compound  symmetry  system  theory  result
A15 Nb3Ir  -  Sb on the Ir site, 25% Sb  optB88-vdW  mean density of states in a window of roughly ±0.4 eV centred on E_F 0.975 states/eV per atom
Ta2Si  I4/mcm  (100) slab, 15.3 Å film  r²SCAN  mean density of states in a window of roughly ±0.2 eV centred on E_F 0.688 states/eV per atom
TaMoN  P4/nmm  (110) slab, 4.3 Å film  HSE12s  work function 3.77 eV
Hf5Zn  Cmmm  -  PET-OMat-S (machine-learned potential)  heat of formation -0.02 eV atom⁻¹
ordered Zr0.5Ti0.5Mn2  P-3m1  (10-10) slab, 8.3 Å film  r²SCAN  mean density of states in a window of roughly ±0.2 eV centred on E_F 1.175 states/eV per atom
Hf4ZrC2N3  I4mm  (110) surface, 9.1 Å film  HSE06  computed energy gap 0.00 eV
Hf3Co2Ni4Si6  C2/m  neutral Si-on-Co antisite, 45-atom cell  r²SCAN  avg. 1NN radial relaxation around the defect (+ outward, − inward) 0.134 angstrom; displacement d_max of the most displaced host atom 0.143 angstrom
VWRh6  P-6m2  Nb on the vanadium site, 1 in 6  HSE06  mean density of states in a window of roughly ±0.4 eV centred on E_F 0.515 states/eV per atom